Simulation summary

Calculations on Ir2 Se5 Te1 V1 in Cm with SevenNet-0 (machine-learned potential) yield a shear modulus (Hill average) of 23.44 GPa, a Young's modulus (Hill average) of 62.49 GPa, a highest zone-centre vibration of the computed cell of 234.0 cm⁻¹, an energy of mixing from VIr2Te6 and VIr2Se6 in the C2/m structure of 26.62 meV/atom, a Poisson's ratio (Hill average) of 0.333 and a longitudinal speed of sound in a polycrystal of 3.318 km/s.

With PBEsol, we obtain for Bi substituting for In in WZ InAs (1 in every 18 substituted) (remark: doubtful) a net spin moment of the cell of 0.246 μB and a largest spin moment on one atom of 0.029 μB.

With r²SCAN, we obtain for the (110) facet of Al3 Y4 Zn1 in P4/mmm (slab thickness = 5.0 Å) a mean distance to the nearest neighbour of 3.027 Å, a distance between the film's outermost nuclei of 3.263 Å and a shortest distance between two atoms of 2.941 Å.

With HISS, we obtain for a nanosheet of Br2 S2 Zr1 in P-1 (1 ML) an ionization potential of 7.19 eV.